First-principles data

According to HSE06 hybrid DFT, a neutral palladium-on-antimony antisite defect (Pd_Sb) (5-fold site) in La2Pd4BiSb3 [P-4m2, No. 115] (relative to the pure elements, supercell of 30 atoms) (remark: doubtful: it includes the strain energy of another functional's geometry) has a formation enthalpy of 2.2 eV. According to DFT (PBEsol), a neutral copper-on-platinum antisite defect (Cu_Pt) (site 3 of 4) in WPt9Cu2 [P4/mmm, No. 123] (relative to the pure elements, supercell of 48 atoms) has a formation enthalpy of 0.1 eV.